DFT results

Task: estimate the OFR2 result for neutral antisite boron on the arsenic sublattice in B3NPAs (space group Cm, monoclinic) (supercell of 24 atoms).
Answer: average DOS within approximately ±0.4 eV of the Fermi level 0.098 states/eV per atom

Task: estimate the DFT-PBEsol result for a carbon-for-nitrogen substitution (site 4 of 4) in InScY6N8 (space group P2/m, monoclinic) (x_C = 6.25%) (remark: doubtful: the moment doesn't fit the electron count, so bands are partly filled on this k-mesh).
Answer: total spin magnetic moment of the cell 0.550 μB and largest on-site spin moment 0.141 μB

Q: What does DFT (LDA) give for a chromium-for-cadmium substitution in zinc-blende cadmium sulfide (space group F-43m, cubic) (substituted fraction x = 1/16) (remark: doubtful: it includes the strain energy of another functional's geometry)?
A: The substitution energy is 1.53 eV.

Q: What does DFT-HSE06 give for a neutral vacancy on the titanium sublattice (site 4 of 4) in AlCu3Ti4 (space group P4mm, tetragonal) (supercell of 32 atoms)?
A: The average DOS within approximately ±0.4 eV of the Fermi level is 0.396 states/eV per atom.

Q: What does DFT-HSE06 give for the (11-20) BiSnIn2Au2 surface (space group R3m, rhombohedral) (film 4.6 angstroms in thickness) (remark: doubtful)?
A: The E_vac − EF is 4.21 eV.

Q: What does DFT-PBEsol give for Zn4HgSTe4 (space group Imm2, orthorhombic)?
A: The CBM effective mass is 0.07 m_e.

Q: What does DFT-r2SCAN give for a bismuth-for-silicon substitution in La4Si2Sb (space group I-42d, tetragonal) (substituted fraction x = 1/8)?
A: The substitution energy is -0.79 eV.

Task: estimate the DFT-HSE06 result for the (10-10) surface of Sr2Cu3Al6 (space group P-62m) (6.7 Å film).
Answer: theoretical band-gap energy 0.00 eV

Q: What does DFT-r2SCAN give for a sodium-for-vanadium substitution in zircon-type lutetium orthovanadate (substituted fraction x = 1/6)?
A: The substitution energy is 13.24 eV.

Task: estimate the mBEEF result for PdNb2Zr2 (space group I4/mmm, tetragonal).
Answer: average DOS within approximately ±0.4 eV of the Fermi level 0.882 states/eV per atom

Q: What does DFT-r2SCAN give for the (100) CuRhScSi2 surface (space group I-4m2, tetragonal) (film 7.7 angstroms in thickness)?
A: The E_vac − EF is 4.24 eV.

Task: estimate the r2SCAN+D3(BJ)-ATM result for the (11-20) AlIn3As2Sb2 surface (space group P3m1, trigonal) (film 8.8 angstroms in thickness) (remark: doubtful: it includes the strain energy of another functional's geometry).
Answer: surface energy σ 0.45 J m-2

Q: What does r2SCAN+rVV10 give for the (101) surface of CaSc4Ni5 (space group P4/mmm) (12.4 Å film) (remark: doubtful: it includes the strain energy of another functional's geometry)?
A: The surface energy σ is 1.93 J m-2.

Q: What does r2SCAN+D3(BJ) give for a sheet of CoC4N2H8O4 (space group C2/m) (1 layer)?
A: The energy of cleavage is 0.48 J m-2.

Q: What does DFT-r2SCAN give for a neutral Ru-on-Nb antisite in YNb2Ru3 (space group P4/mmm) (24-atom cell)?
A: The average nearest-neighbor outward relaxation at the defect site is 0.045 Å and the largest displacement of a host atom is 0.221 Å.

Task: estimate the DFT-PBEsol result for CaAg2Zn2 (space group I4/mmm).
Answer: elastic constant C33 103.6 GPa, elastic constant C44 27.01 GPa, Poisson's ratio (Hill) 0.374, longitudinal acoustic velocity (polycrystalline average) 3.741 km/s, aggregate shear-wave velocity VS 1.680 km/s and θD from elastic constants 209.9 K

Q: What does PET-OMat-S (machine-learned potential) give for Sn4CuNi2 (space group R-3m, rhombohedral)?
A: The B0 is 86 GPa.

Q: What does DFT-PBEsol give for a (110) film of CuAu5Sn4 (about 12 Å thick, with In for the outermost Sn)?
A: The average DOS within approximately ±0.2 eV of the Fermi level is 0.398 states/eV per atom.

Task: estimate the DFT-PBEsol result for an aluminum-for-cobalt substitution (next to 5 Co, 8 Fe and 1 Ni) in NiPtCo4Fe6 (space group Amm2, orthorhombic) (substituted fraction x = 1/12).
Answer: length of lattice vector a 2.641 Å, cell parameter along the b axis 6.583 Å, length of lattice vector c 15.77 Å, average of the 14 shortest interatomic distances from the doping site 2.643 Å and volume change per atom 0.199 %

Q: What does rVV10 give for I substituting for Te (site 3 of 4) in TiMo3Te8 (space group Pmm2) (1 in 16)?
A: The substitution energy is -0.75 eV.

Task: estimate the DFT (LDA) result for the (11-20) AlGaAsSb surface (space group R3m, rhombohedral) (film 4.2 angstroms in thickness).
Answer: ionization potential 5.35 eV

Task: estimate the DFT-HSE06 result for the (101) In4AgRh5 surface (space group P4/mmm, tetragonal) (film 6.2 angstroms in thickness) (remark: doubtful: it includes the strain energy of another functional's geometry).
Answer: surface energy σ 1.88 J m-2

Task: estimate the PET-MAD-S 1.6 (machine-learned potential) result for the (11-20) surface of BaYPd2Ga2 (space group P-3m1) (4.5 Å film).
Answer: surface energy σ 1.02 J m-2

Q: What does DFT-HSE06 give for Bi3In4Au3 (space group P3m1, trigonal) (remark: doubtful)?
A: The average DOS within approximately ±0.2 eV of the Fermi level is 0.336 states/eV per atom.